{"compound": "(110)-oriented Ni₅Cu surface", "space_group": "P4/mmm", "system": "3.5-Å-thick slab", "method": "PBEsol+SOC", "magnetization M [μ_B/atom]": 0.55}
{"compound": "(010)-oriented Sc₃Mn₂PdGe₃ surface", "space_group": "Amm2", "system": "22.5-Å-thick slab", "method": "r²SCAN", "remark": "not the ground state", "magnetization M [μ_B/atom]": 0.88}
{"compound": "(111)-oriented Ti₂Co₆B surface", "space_group": "Fm3̄m", "system": "16.7-Å-thick slab", "method": "r²SCAN", "remark": "doubtful", "magnetization M [μ_B/atom]": 0.38}
{"compound": "(110)-oriented BaSr₂CrF₈ surface", "space_group": "P1̄", "system": "7.1-Å-thick slab", "method": "HSE", "magnetization M [μ_B/atom]": 0.33}